1. In4As3P (Pmm2, no. 25), Mg_{i}: r²SCAN+rVV10 (remark: may include the filling of a band) binding energy for single-Mg insertion -1.63 eV, insertion voltage for a single Mg atom -0.81 V